DFT results

## TS2 of HF-mediated Mo-N bond scission in aqueous solution for the MoO2(OH)-NHMoO2OH cluster (oxidised Mo nitride surface model), 3 further explicit waters, etchant at 1 mol/L, a path on which the metal first binds the new group; at this point: Mo-N breaks
ωB97M-V/SMD//B3LYP-D4 results
Wiberg bond order between the central Mo and the leaving N: 0.07
intrinsic atomic orbital partial charge on the central molybdenum atom: 1.92 e
IAO charge on the leaving N: -0.91 e